{"compound": "Sc2Co3Ir", "space_group": "R-3m", "method": "r2SCAN", "nearest-neighbour Co–Co distance [Å]": 2.40, "shortest Co–Ir bond length [Å]": 2.59, "shortest Sc–Ir bond length [Å]": 2.84}
{"compound": "C22H32F12N8P2Pd", "space_group": "#2", "method": "r²SCAN+rVV10", "shortest H–C bond length [Å]": 1.08, "shortest N–C bond length [Å]": 1.35, "shortest P–F bond length [Å]": 1.61, "shortest Pd–C bond length [Å]": 2.02}
{"compound": "Au8Sb", "space_group": "#139", "method": "r2SCAN", "nearest-neighbour Au–Au distance [Å]": 2.89, "shortest Au–Sb bond length [Å]": 2.99}
{"compound": "Ir4MoNb3", "space_group": "#47", "method": "r2SCAN", "shortest Nb–Ir bond length [Å]": 2.72, "shortest Nb–Mo bond length [Å]": 2.76, "shortest Mo–Ir bond length [Å]": 2.78}
{"compound": "Nb2TaB6", "space_group": "#191", "method": "r2SCAN", "nearest-neighbour B–B distance [Å]": 1.79, "shortest Ta–B bond length [Å]": 2.43, "shortest Nb–B bond length [Å]": 2.44}
{"compound": "Ga2MnBr6Cl2", "space_group": "#12", "method": "r²SCAN+U+rVV10", "shortest Ga–Cl bond length [Å]": 2.14, "shortest Ga–Br bond length [Å]": 2.34, "shortest Mn–Br bond length [Å]": 2.68}
{"compound": "PtAuBi4", "space_group": "P21/c", "method": "r²SCAN+rVV10", "shortest Pt–Bi bond length [Å]": 2.77, "shortest Au–Bi bond length [Å]": 2.85}
{"compound": "AlZrHf2N", "space_group": "#63", "method": "r2SCAN", "shortest Hf–N bond length [Å]": 2.24, "shortest Zr–N bond length [Å]": 2.29, "shortest Zr–Al bond length [Å]": 2.86}
{"compound": "Al2ZnMo", "space_group": "#119", "method": "r2SCAN", "shortest Mo–Al bond length [Å]": 2.61, "shortest Zn–Al bond length [Å]": 2.61}
{"compound": "Bi2TmO4I", "space_group": "#123", "method": "r2SCAN", "shortest Bi–O bond length [Å]": 2.23, "shortest Tm–O bond length [Å]": 2.36, "shortest Bi–I bond length [Å]": 3.64}
{"compound": "Sc2ZrTiP4", "space_group": "P2/m", "method": "r2SCAN", "shortest Ti–P bond length [Å]": 2.56, "shortest Sc–P bond length [Å]": 2.61, "shortest Zr–P bond length [Å]": 2.62}
{"compound": "Ba4LuIr3O12", "space_group": "R-3m", "method": "r2SCAN", "shortest Ir–O bond length [Å]": 1.95, "shortest Lu–O bond length [Å]": 2.16, "shortest Ba–O bond length [Å]": 2.88}